First-principles data

| formula | functional | remark | inverse interfacial capacitance density at fixed ionic positions [m²/F] | additional equivalent oxide thickness (EOT) with clamped ions [Å] |
|---|---|---|---|---|
| YF₃(111) (Pnma)/Nb(110) (Im3̄m) | r2SCAN+rVV10 | an idealized interface; this method failed its lab check | -0.7 | -0.2 |